Q: What does r2SCAN give for Ga5As2Bi3 in I-4m2, No. 119?
A: The mass per unit volume is 6.662 g/cm³, the ⟨dNN⟩ is 2.615 Å, the a is 4.296 Å, the length of lattice vector c is 30.39 Å and the avg. NN distance at the Bi site (4 neighbors) is 2.705 Å.